First-principles data

Rh2In3 in #164 by PET-OMat-S (machine-learned potential) -> lowest Γ-point phonon frequency excluding acoustic modes (imaginary reported as negative) 100.9 cm-1
IrAl7 in Pmmm by r²SCAN -> D_calc 5.226 g/cm3, mean NN distance 2.683 Å, unit-cell edge length a 2.856 Å, lattice constant b 3.826 Å, lattice parameter c 11.08 Å, average distance from the Ir site to its 12 nearest neighbors 2.727 Å
Sn2Ge4Si3C3 in #1 by HSE06 -> computed band gap Eg 0.00 eV
TiIr in #65, -1.5% (001) biaxial strain by LDA -> density of states within about 0.2 eV of the Fermi energy 0.793 states/eV per atom, average band velocity magnitude at EF 3.711 10⁵ m/s